Calculated properties

- hydroxylated α-Al₂O₃(0001) slab bearing 15.3 bridging OH per square nanometer of surface, band of the bend of OH bonded to two Al (the highest in wavenumber of 3 such; 4 modes per cell) at the reacting site after the step O-H* + MoF6 → O-MoF5* + HF, computational cell 1.4 nm² in area: r²SCAN+rVV10 (remark: such values missed their lab check in r2SCAN+rVV10; the product may have lower forms) position of the band's lowest-lying mode in the harmonic approximation 932 cm-1, highest harmonic frequency in the band 992 cm-1, harmonic vibrational frequency for an electric field normal to the surface 979 cm-1, harmonic IR band position for light polarized parallel to the surface 962 cm-1
- clean Ru(0001) surface, O atom (in CO; bonded to C) of reacted tricarbonyl(1,3-cyclohexadiene)ruthenium (split into C8H8O2Ru (on Ru) and CO (on Ru)), θ = 0.99 nm⁻²: RPBE ΔSCF on r²SCAN+rVV10 geometries (remark: not checked against measurements; other products may be lower) core-level O 1s binding-energy shift (relative to O bonded to C in gaseous Ru(chd)(CO)3, after adding the adsorbate-free surface's work function) -3.80 eV
- amorphous Ga₂O₃, Ga atom (bonded to 4 O; 3.89 Å from the defect) at an O vacancy holding one H (charge -1; as H on metal; the missing O was bonded to 3 Ga; nearest metals Ga at 1.7 Å, Ga at 1.8 Å, Ga at 2.5 Å, Ga at 3.0 Å and Ga at 3.7 Å): LAK on r²SCAN geometries (remark: such values missed their lab check; a learned potential made the glass; metals trap two of the electrons, and in HSE06 such forms are almost never as stable as charge +1) ⁷¹Ga quadrupole coupling constant (C_Q) -20.8 MHz
- La7Ni3 [P63mc], r2SCAN structure: LAK + Boltzmann transport with a constant mean free path (remark: not checked against measurements) three-axis-averaged transverse orbital Δρ/ρ(0) at Bℓ = 100 T nm (ℓ the mean free path) 5.8 %, three-axis-averaged transverse orbital Δρ/ρ(0) at Bℓ = 1000 T nm (ℓ the mean free path) 120 %, orbital Δρ/ρ (B ∥ I, three-axis average, Bℓ = 100 T nm) 2.9 %, orbital Δρ/ρ (B ∥ I, three-axis average, Bℓ = 1000 T nm) 37 %
- the gas-phase dissociative electron attachment e⁻ + Nb(OH)3 → Nb(OH)2 + OH⁻: ωB97M-V//ωB97X-D3(BJ) (remark: not checked against measurements; a ground state's spin is unsure) thermochemical threshold at 0 K 2.91 eV
- hydrogen-passivated Si(100)-2×1 surface with one H bonded to each dimer Si atom, reaction Si-H* + SiMe3(NHSiMe3) → Si-SiMe3* + SiMe3(NH2) (ligand exchange on a hydrogen-ended surface), simulation box cross-sectional area: 1.18 nm2: r²SCAN+rVV10 (remark: not checked against measurements) transition-state energy above the adsorbed reactants 1.61 eV, barrier height measured from the separated reactants 1.12 eV, backward activation energy from the adsorbed product complex 1.23 eV, overall ΔE‡ including the desorption step (greatest rise from any state to any that follows it) 1.61 eV
- the reaction MoF5(g) + 13/8 Si2H6(g) → MoSi2(s) + 5/4 SiF4(g) + 39/8 H2(g): ωB97M(2) with measured sublimation enthalpies and rev-vdW-DF2's formation energy of the solid (remark: the same calculation in ωB97M-V missed its lab check) ΔH(298 K) of reaction -9.22 eV
- amorphous In-Ga-Zn oxide (In:Ga:Zn = 1:1:4), O atom (bonded to 4 Zn; 3.06 Å from the defect) at an O vacancy (charge 0; the missing O was bonded to 1 Ga and 2 Zn; nearest metals Zn at 1.5 Å, Ga at 1.6 Å, Zn at 1.8 Å, Zn at 3.4 Å and In at 3.6 Å): LAK on r²SCAN geometries (remark: such values missed their lab check; a learned potential made the glass) nuclear quadrupole coupling constant C_Q of ¹⁷O -1.56 MHz